ZrAl₂MgO₆ [R32] by GGA-PBEsol → effective mass of electrons 0.64 m0
ordered GaTe₀.₅Se₀.₅ [P3m1] by r²SCAN → effective mass of electrons 0.14 m0
Li2TaNbO6 [Pmm2] by BLYP (remark: doubtful) → effective mass of electrons 0.48 m0
MgKCsSe₂ [P4̄m2], in the unit cell of CsKMgTe₂ by GGA-PBEsol → effective mass of electrons 0.26 m0
ordered AlSe₀.₅S₀.₅, freestanding sheet by GGA-PBEsol → effective mass of electrons 0.52 m0
Sc3InN4 [R-3m], -4.5% uniaxial strain along [0001] by GGA-PBEsol → effective mass of electrons 0.43 m0
Cd₆S₃Se₂Te [P31m] by PBE+D3(BJ) → effective mass of electrons 0.08 m0
Cd4ZnTe5 [Imm2] by PBE+D3 → effective mass of electrons 0.06 m0